Calculated properties

| crystal | space group | case | theory | result |
|---|---|---|---|---|
| Y$_{3}$Ru$_{2}$In | P4/mmm | - | r²SCAN+SOC | density of states within about 0.4 eV of the Fermi level 0.494 states/eV per atom |
| WPt4 | C2/m | Zn substituting for Pt, 1 in 24 | mBEEF | density of states within about 0.4 eV of the Fermi level 0.702 states/eV per atom |
| TiHg$_{2}$Cd | P4/mmm | neutral $\mathrm{Va_{Hg}}$ defect, 32-atom cell | r²SCAN+D3(BJ)-ATM | density of states within about 0.4 eV of the Fermi level 0.593 states/eV per atom; spin polarisation near the Fermi level 0.75 %; net spin moment of the cell 13.88 μB; largest spin moment on one atom 1.476 μB |
| Ti6C2N | P42/mnm | - | HSE06 | density of states within about 0.4 eV of the Fermi level 0.410 states/eV per atom |